Crystal & System & Method & Remark & Result \\
\hline
single-layer AlInSSe$_2$ with the α-In$_2$Se$_3$ structure, layer sequence Se–Al–S–In–Se from the bottom & the polar form is the one with its fourfold metal below, in a form that is polar, but stacked as AbBaC, on its own relaxed lattice & r²SCAN & not checked against measurements & energy relative to the polar form 2.30 meV per 5-atom cell \\
monolayer In$_2$SSe$_2$ in the α-In$_2$Se$_3$ structure with atomic sequence Se–In–S–In–Se from bottom to top & in a form with sixfold metals and the middle anion centred (AbCaB), on its own relaxed lattice & GGA-PBEsol & not checked against measurements & energy relative to the polar form 113.46 meV per 5-atom cell \\
single-layer AlInS$_2$Se with the α-In$_2$Se$_3$ structure, layer sequence S–Al–Se–In–S from the bottom & the polar form is the one with its fourfold metal below, in a form with sixfold metals and the middle anion off-centre, on its own relaxed lattice & r²SCAN & not checked against measurements & energy relative to the polar form 80.10 meV per 5-atom cell \\
α-In$_2$Se$_3$-type Al$_2$Se$_2$Te QL, atomic order Se-Al-Se-Al-Te (bottom first) & the polar form is the one with its fourfold metal below, in the reversed form with its fourfold metal above, on the polar form's lattice & HSE06 on r2SCAN+rVV10 geometries & not checked against measurements & energy relative to the polar form 83.20 meV per 5-atom cell; electrostatic potential step (vacuum above minus below) 1.941 V \\
an α-In2Se3-type monolayer of Ga2S2Se (S-Ga-S-Ga-Se from the bottom) & the polar form is the one with its fourfold metal below, in a form that is polar, but stacked as AbBaC, on its own relaxed lattice & DFT-LDA & not checked against measurements & energy relative to the polar form 11.18 meV per 5-atom cell \\